Computed values

In2AlGaO6 (space group R3)
functional: DFT-PBE
length of lattice vector a: 5.290 angstrom
length of lattice vector c: 13.94 angstrom
D<sub>calc</sub>: 6.226 g/cm^3
mean distance to the closest neighbouring atom: 1.996 angstrom

YSc2AlN4 (space group P1)
functional: DFT-PBEsol
length of lattice vector a: 5.520 angstrom
b-axis length: 6.373 angstrom
length of lattice vector c: 6.407 angstrom
D<sub>calc</sub>: 4.717 g/cm^3
mean distance to the closest neighbouring atom: 2.121 angstrom